Calculated properties

| Compound | Symmetry | Functional | Remark | Highest spin moment of any atom [μ_B] |
|---|---|---|---|---|
| LiLa2FeO6 | R-3 | r²SCAN+rVV10 | not the ground state | 2.448 |